DFT results

crystal, case, theory, remark, Xe 3d5/2 binding energy shift relative to Xe bonded to 2 F in gas-phase XeF2 [eV]
amorphous Al2O3 with 7.2 F per nm², "Xe atom (no bond to the surface) of reacted XeF2 (split into Xe (with no bond to the surface) and 2 × F (on Al)), coverage 0.90 per nm²", PBEsol ΔSCF on r²SCAN+rVV10 geometries, "not checked against measurements; one small patch, and a learned potential made the glass; the surface is metastable, as it has a lower form; other products may be lower", -3.67
bare InP (110) substrate, "Xe atom (no bond to the surface) of reacted XeF2 (split into Xe (with no bond to the surface), F (on P) and F (on In)), surface coverage 0.68 nm⁻²", HSE06 ΔSCF on r²SCAN+rVV10 geometries, not checked against measurements; other products may be lower, -4.54